Q: What does HSE give for Ni2GaSnAl in P21/m?
A: The density of states N(E) averaged over approximately EF ± 0.4 eV is 0.181 states/eV per atom.